DFT results

Q: What does HSE06 give for an O monovacancy adjacent to an O monovacancy in hexagonal lanthanum oxide (P-3m1) (charge -2, spin 1, on the O site with 6 La at a mean 2.73 Å and the O site with 4 La at a mean 2.39 Å, about Cs symmetry, nucleus: La with 6 O at 2.38 to 2.85 Å, 3.69 Å from the atom with the most spin) (remark: hardly checked against measurements for such a metal; the orbital term is left out, and may be large; the isotropic part lacks core polarization)?
A: The A_iso(¹³⁹La) is -38.1 MHz and the anisotropic ¹³⁹La hyperfine coupling constant b (A∥ = a + 2b) is 3.70 MHz.